When the gas-phase dissociative electron attachment e⁻ + HfCpCl → HfCp + Cl⁻ is calculated with ωB97M-V//ωB97X-D3(BJ) (remark: not checked against measurements; a ground state's spin is unsure; spin-contaminated), the thermochemical threshold energy at 0 K is 1.92 eV.
We ran r²SCAN-D4//ωB97X-D3(BJ) on the gas-phase DEA channel CF3SF5 + e⁻ → SF5⁻ + CF3 (parent molecule: trifluoromethylsulfur pentafluoride) (remark: not checked against measurements) and found that its thermochemical threshold energy at 0 K is -1.41 eV.
When the gas-phase electron-impact dissociative ionization e + TaCl3Br2 → TaCl2Br2⁺ + Cl + 2e is calculated with B2GP-PLYP-D3(BJ)//ωB97X-D3(BJ) (remark: not checked against measurements), the thermochemical threshold energy at 0 K is 10.56 eV.
We ran PBE0-D3(BJ)//ωB97X-D3(BJ) on the gas-phase electron-impact dissociative ionization e + C2F5COF → CF3CF2CO⁺ + F + 2e (parent molecule: pentafluoropropionyl fluoride) and found that its thermochemical threshold energy at 0 K is 13.65 eV.
We ran ωB97M-V//ωB97X-D3(BJ) on the gas-phase electron-impact dissociative ionization e + GaH(OH) → Ga(OH)⁺ + H + 2e (remark: not checked against measurements) and found that its thermochemical threshold energy at 0 K is 10.62 eV.
When the gas-phase ion-pair formation e⁻ + Hf(MeCp)(NMe2)2 → Hf(MeCp)(NMe2)⁺ (rearranged) + NMe2⁻ + e⁻ is calculated with r²SCAN-D4//ωB97X-D3(BJ) (remark: not checked against measurements), the thermochemical threshold energy at 0 K is 8.75 eV.
When the gas-phase ion-pair formation e⁻ + CH2NH2 → NH2⁻ + CH2⁺ + e⁻ (parent molecule: aminomethyl radical) is calculated with CCSD(T)//ωB97X-D3(BJ) (remark: not checked against measurements), the thermochemical threshold energy at 0 K is 13.90 eV.
We ran ωB97M-V//ωB97X-D3(BJ) on the AlCl2(C2H4) + Cl⁻ channel of DEA to gaseous AlCl3(C2H4) (remark: not checked against measurements) and found that its thermochemical threshold energy at 0 K is 0.88 eV.
When the gas-phase dissociative ionization e⁻ + AlMe2(OH2) → AlMe2 + H2O⁺ + 2 e⁻ is calculated with B2GP-PLYP-D3(BJ)//ωB97X-D3(BJ) (remark: not checked against measurements), the thermochemical threshold energy at 0 K is 12.96 eV.
When the gas-phase dissociative electron attachment e⁻ + Ir(OAc)3 → Ir(OAc)2 + OAc⁻ is calculated with r²SCAN-D4//ωB97X-D3(BJ) (remark: not checked against measurements), the thermochemical threshold energy at 0 K is 0.38 eV.
We ran CCSD(T)//ωB97X-D3(BJ) on the gas-phase ion-pair formation e⁻ + AlH3(thf) → AlH3⁻ + THF⁺ + e⁻ (thf: tetrahydrofuran) (remark: not checked against measurements) and found that its thermochemical threshold energy at 0 K is 10.12 eV.
When the gas-phase dissociative ionization e⁻ + InMe(SH) → In(SH) + CH3⁺ + 2 e⁻ is calculated with B2GP-PLYP-D3(BJ)//ωB97X-D3(BJ) (remark: not checked against measurements), the thermochemical threshold energy at 0 K is 10.50 eV.
When the gas-phase dissociative ionization e⁻ + SnMe4 → SnMe3 + CH3⁺ + 2 e⁻ is calculated with r²SCAN-D4//ωB97X-D3(BJ) (remark: not checked against measurements), the thermochemical threshold energy at 0 K is 12.85 eV.
We ran PBE0-D3(BJ)//ωB97X-D3(BJ) on ion-pair production in the gas phase (e + Mo(C2H4)(CO)3 → CO⁺ + Mo(C2H4)(CO)2⁻ + e) (remark: not checked against measurements) and found that its thermochemical threshold energy at 0 K is 14.96 eV.
We ran B2GP-PLYP-D3(BJ)//ωB97X-D3(BJ) on the gas-phase dissociative electron attachment e⁻ + MoO2Cl(NMe2) → MoOCl(NMe2) + O⁻ (remark: not checked against measurements; a ground state's spin is unsure) and found that its thermochemical threshold energy at 0 K is 5.52 eV.
When the V(CF3)Cl2 + Cl⁻ channel of DEA to gaseous V(CF3)Cl3 is calculated with B2GP-PLYP-D3(BJ)//ωB97X-D3(BJ) (remark: not checked against measurements), the thermochemical threshold energy at 0 K is 0.05 eV.
When dissociative electron attachment to gas-phase Zr(SH)3 forming SH⁻ and Zr(SH)2 is calculated with ωB97M-V//ωB97X-D3(BJ) (remark: not checked against measurements; a ground state's spin is unsure), the thermochemical threshold energy at 0 K is 1.73 eV.
We ran PBE0-D3(BJ)//ωB97X-D3(BJ) on the polar dissociation of an isolated NH2OH molecule to NH2⁺ and OH⁻ by electron impact (parent molecule: hydroxylamine) (remark: not checked against measurements) and found that its thermochemical threshold energy at 0 K is 12.11 eV.
We ran ωB97M-V//ωB97X-D3(BJ) on the gas-phase dissociative electron attachment e⁻ + PCl2(NHtBu) → PCl2 + NHtBu⁻ (remark: not checked against measurements) and found that its thermochemical threshold energy at 0 K is 2.62 eV.
When the gas-phase electron-impact dissociative ionization IrF3(OH) + e⁻ → OH⁺ + IrF3 + 2e⁻ is calculated with B2GP-PLYP-D3(BJ)//ωB97X-D3(BJ) (remark: not checked against measurements), the thermochemical threshold energy at 0 K is 16.18 eV.
When the gas-phase electron-impact dissociative ionization SiF4(NH3) + e⁻ → F⁺ + SiF3(NH3) + 2e⁻ is calculated with B2GP-PLYP-D3(BJ)//ωB97X-D3(BJ) (remark: not checked against measurements), the thermochemical threshold energy at 0 K is 24.18 eV.
We ran B2GP-PLYP-D3(BJ)//ωB97X-D3(BJ) on the dissociative attachment of a free electron to AsF3 (gas phase, products AsF2⁻ and F) (remark: not checked against measurements) and found that its thermochemical threshold energy at 0 K is 3.85 eV.
When the gas-phase ion-pair formation e⁻ + ZrCpH → ZrH⁺ + Cp⁻ + e⁻ is calculated with ωB97M-V//ωB97X-D3(BJ) (remark: not checked against measurements), the thermochemical threshold energy at 0 K is 9.37 eV.
We ran ωB97M-V//ωB97X-D3(BJ) on the gas-phase dissociative ionization e⁻ + GeCl3(Me-amd) → GeCl2(Me-amd) + Cl⁺ + 2 e⁻ (Me-amd: N,N'-dimethylacetamidinato) (remark: not checked against measurements) and found that its thermochemical threshold energy at 0 K is 16.74 eV.